Calculated properties

NbTe5 [P21/m] was studied in r2SCAN+D4, where its largest atomic moment equals 0.35 μB, its magnetisation equals 0.01 T, its size of the spin polarisation at Fermi level equals 1 % and its lead of parallel spins over the best other order equals -8 meV per magnetic atom.
Within r²SCAN, Mg₄Ti₅NbO₁₆ [P1] (remark: the magnetic order is undecided) is found to have a largest atomic moment of 0.21 μB, a magnetisation of 0.04 T and a lead of parallel spins over the best other order of 0.0 meV per magnetic atom.
Within r²SCAN, Mn₃CoSi [P2₁3] (remark: the magnetic order is undecided) is found to have a largest atomic moment of 3.57 μB, a magnetisation of 0.64 T, a size of the spin polarisation at Fermi level of 26 % and a lead of parallel spins over the best other order of -59 meV per magnetic atom.
olivine MnFeSiO₄ was studied in r2SCAN+U, where its largest atomic moment equals 4.22 μB, its magnetisation equals 0.00 T and its lead of parallel spins over the best other order equals -18 meV per magnetic atom.
Within r2SCAN+U, CuW7(P2O7)8 [P-1] (remark: the magnetic order is undecided) is found to have a largest atomic moment of 0.97 μB, a magnetisation of 0.08 T and a lead of parallel spins over the best other order of -1 meV per magnetic atom.
Within r2SCAN+rVV10, CePd3Se4 [Pm-3n] (remark: the magnetic order is undecided) is found to have a largest atomic moment of 0.91 μB, a magnetisation of 0.00 T and a size of the spin polarisation at Fermi level of 0.00 %.
Sc₂SnO [Pnma] was studied in r²SCAN, where its largest atomic moment equals 0.19 μB, its magnetisation equals 0.05 T and its size of the spin polarisation at Fermi level equals 58 %.
Within r2SCAN+rVV10, Ba₅Sr₄Ca₄ [I4/m] (remark: the magnetic order is undecided) is found to have a largest atomic moment of 0.05 μB, a magnetisation of 0.01 T and a size of the spin polarisation at Fermi level of 4 %.
Mg7GaV8O16 [P-1] was studied in HSE06, where its largest atomic moment equals 2.19 μB, its magnetisation equals 0.04 T and its lead of parallel spins over the best other order equals -240 meV per magnetic atom.
BaWO3 [Pm-3m] was studied in r2SCAN+rVV10, where its largest atomic moment equals 0.57 μB, its magnetisation equals 0.00 T, its size of the spin polarisation at Fermi level equals 0.00 % and its lead of parallel spins over the best other order equals -15.2 meV per magnetic atom.
Within r²SCAN, Fe₃Pd₄ [I4/mmm] is found to have a largest atomic moment of 3.30 μB, a magnetisation of 1.30 T, a size of the spin polarisation at Fermi level of 59 % and a lead of parallel spins over the best other order of 9 meV per magnetic atom.
Within r2SCAN+rVV10, Y2MnS4 [Cmc21] is found to have a largest atomic moment of 4.32 μB, a magnetisation of 0.00 T and a lead of parallel spins over the best other order of -13 meV per magnetic atom.
Within r²SCAN, Ni5Pt [Cmmm] is found to have a largest atomic moment of 0.88 μB, a magnetisation of 0.72 T, a size of the spin polarisation at Fermi level of 75 % and a lead of parallel spins over the best other order of 74 meV per magnetic atom.
CaScSb [I4/mmm] was studied in r2SCAN+rVV10 (remark: the magnetic order is undecided), where its largest atomic moment equals 0.50 μB, its magnetisation equals 0.11 T, its size of the spin polarisation at Fermi level equals 51 % and its lead of parallel spins over the best other order equals 1 meV per magnetic atom.
Within r2SCAN+rVV10, PdSnF₆ [R3̄] is found to have a largest atomic moment of 1.46 μB, a magnetisation of 0.00 T and a lead of parallel spins over the best other order of -4 meV per magnetic atom.
Within r²SCAN, ZrB₆ [Pm3̄m] is found to have a largest atomic moment of 0.89 μB, a magnetisation of 0.00 T and a lead of parallel spins over the best other order of -104 meV per magnetic atom.
Ag4CuF5 [I4/m] was studied in r²SCAN, where its largest atomic moment equals 0.78 μB, its magnetisation equals 0.00 T, its size of the spin polarisation at Fermi level equals 0.00 % and its lead of parallel spins over the best other order equals -49 meV per magnetic atom.
double perovskite Ba₂NiWO₆ was studied in r²SCAN, where its largest atomic moment equals 1.68 μB, its magnetisation equals 0.00 T and its lead of parallel spins over the best other order equals -21 meV per magnetic atom. Measurements on Ba2NiWO6 (Fm-3m) find an ordered moment of 2.3 μB (perovskite, for Ni, neutron diffraction).
Zn₄Fe₄Rh₃SiO₁₆ [P1̄] was studied in HSE06, where its largest atomic moment equals 4.04 μB, its magnetisation equals 0.00 T and its lead of parallel spins over the best other order equals -5 meV per magnetic atom.
BiCo₂O₆ [P3̄1m] was studied in PBEsol, where its largest atomic moment equals 0.51 μB, its magnetisation equals 0.20 T, its size of the spin polarisation at Fermi level equals 52 % and its lead of parallel spins over the best other order equals 16 meV per magnetic atom.
Hf₃FeN [Cmcm] was studied in r²SCAN, where its largest atomic moment equals 1.62 μB, its magnetisation equals 0.00 T, its size of the spin polarisation at Fermi level equals 0.00 % and its lead of parallel spins over the best other order equals -62 meV per magnetic atom.
GdDy₃Ni₄ [Pm] was studied in r²SCAN (remark: 4f moments left out; the magnetic order is undecided), where its largest atomic moment equals 7.11 μB, its magnetisation equals 0.55 T, its size of the spin polarisation at Fermi level equals 8 % and its lead of parallel spins over the best other order equals 1 meV per magnetic atom.
Within r²SCAN, NbIrZn [F4̄3m] is found to have a largest atomic moment of 0.53 μB, a magnetisation of 0.23 T, a size of the spin polarisation at Fermi level of 2 % and a lead of parallel spins over the best other order of 18 meV per magnetic atom.
ZnNi₃B₄O₁₀ [P1] was studied in r2SCAN+U, where its largest atomic moment equals 1.72 μB, its magnetisation equals 0.00 T and its lead of parallel spins over the best other order equals -3 meV per magnetic atom.
Within r²SCAN, Na₃CdRh₈O₁₆ [Pm] is found to have a largest atomic moment of 0.29 μB, a magnetisation of 0.12 T, a size of the spin polarisation at Fermi level of 83 % and a lead of parallel spins over the best other order of 5 meV per magnetic atom.
FeCo5 [P-3m1] was studied in r²SCAN, where its largest atomic moment equals 2.97 μB, its magnetisation equals 2.17 T, its size of the spin polarisation at Fermi level equals 66 % and its lead of parallel spins over the best other order equals 189 meV per magnetic atom.
Within r2SCAN0, KCa₇(O₂)₈ [P1] (remark: the magnetic order is undecided) is found to have a largest atomic moment of 0.32 μB, a magnetisation of 0.04 T and a lead of parallel spins over the best other order of 0.0 meV per magnetic atom.
Within r2SCAN+rVV10, RbCo4Sb12 [Im-3] is found to have a largest atomic moment of 0.35 μB, a magnetisation of 0.03 T, a size of the spin polarisation at Fermi level of 100 % and a lead of parallel spins over the best other order of 14 meV per magnetic atom.
Y8ReSi7O28 [P1] was studied in r²SCAN (remark: the magnetic order is undecided), where its largest atomic moment equals 0.38 μB, its magnetisation equals 0.02 T and its lead of parallel spins over the best other order equals 0.0 meV per magnetic atom.
Within HSEsol, Rb2NaCeF6 [Fm-3m] (remark: the magnetic order is undecided) is found to have a largest atomic moment of 0.92 μB, a magnetisation of 0.06 T and a lead of parallel spins over the best other order of 0.0 meV per magnetic atom.
Within r²SCAN, A15 Nb₃Sn [Pm3̄n] (remark: the magnetic order is undecided) is found to have a largest atomic moment of 0.10 μB, a magnetisation of 0.08 T, a size of the spin polarisation at Fermi level of 19 % and a lead of parallel spins over the best other order of 2 meV per magnetic atom.
Within r2SCAN+U+rVV10, Na₂Ni₃O₅ [C2/m] (remark: the magnetic order is undecided) is found to have a largest atomic moment of 1.43 μB, a magnetisation of 0.00 T, a size of the spin polarisation at Fermi level of 0.00 % and a lead of parallel spins over the best other order of -34 meV per magnetic atom.